{"formula": "triclinic C17H12F3NO2", "sg": "P-1", "xc": "r2SCAN+SOC", "VB spin splitting [meV]": 0.00, "valence-band linear Rashba/Dresselhaus spin-splitting coefficient [eV Å]": 0.00, "conduction-band spin splitting [meV]": 0.00, "CB spin-splitting coefficient α [eV Å]": 0.00}